Computed values

According to DFT (PBEsol), monoclinic Na<sub>2</sub>CuAg<sub>3</sub>Cl<sub>6</sub> in C2 has a shortest Na–X distance (X in the first shell) of 2.659 Å and a distance from Na to its farthest first-shell neighbor of 2.679 Å.
According to DFT (r2SCAN), tetragonal Fr<sub>2</sub>NaGaCl<sub>5</sub>F in I4mm (under +5.4% shear between [110] and [001]) (remark: doubtful: two programs disagree under PBEsol) has a shortest Na–X distance (X in the first shell) of 2.380 Å and a distance from Na to its farthest first-shell neighbor of 2.380 Å.
At the DFT (r2SCAN) level, monoclinic NaO<sub>2</sub>Cl in C2/c shows a shortest Na–X distance (X in the first shell) of 2.391 Å and a distance from Na to its farthest first-shell neighbor of 2.498 Å.